crystal; space group; functional; remark; energy of mixing ΔE_mix (reference states: GaN and ScN, both in space group F-43m) [meV/atom]
ScGaN2; P1; LDA; doubtful: it includes the strain energy of another functional's geometry; 70.34